DFT results

With HSE06, we obtain for IrK2O4(001) (space group C2/m, No. 12) (d_slab = 5.8 Å) a magnetization M of 0.14 μB/atom.
With HSE06, we obtain for Sn2MoHfSe8 (space group C2/m, No. 12) (remark: not the ground state) a magnetization M of 0.16 μB/atom.
With r2SCAN, we obtain for a slab model of the (001) surface of gadolinium phosphide (GdP) (~8 Å thick) a magnetization M of 3.50 μB/atom.
With vdW-DF, we obtain for Cr2Fe (space group Fmmm) a magnetization M of 0.61 μB/atom.
With N12, we obtain for Fe2NpSi2(100) (space group I4/mmm, No. 139) (d_slab = 7.8 Å) (remark: doubtful) a magnetization M of 0.36 μB/atom.
With r2SCAN, we obtain for the (11-20) surface of Fe3CoNi (space group R3m) (7.4 Å film) (remark: not the ground state) a magnetization M of 2.23 μB/atom.
With r2SCAN+rVV10, we obtain for VCuK2S4(100) (space group Fddd, No. 70) (d_slab = 5.3 Å) a magnetization M of 0.12 μB/atom.
With PBEsol, we obtain for the (110) surface of FeCoNi4 (space group Pmm2) (4.0 Å film) a magnetization M of 1.23 μB/atom.